Computed values

Compound; Symmetry; Functional; Result
calcium metavanadate (CaV2O6); C2/m, no. 12; G0W0 from r2SCAN (without spin-orbit coupling, for such light atoms); "theoretical least direct gap by G0W0 with spin-orbit coupling 4.42 eV; theoretical excess of the least direct gap over the band gap by G0W0 with spin-orbit coupling 0.08 eV"
BaSnGeF; P4/nmm; r2SCAN+rVV10; formation energy -1.78 eV/atom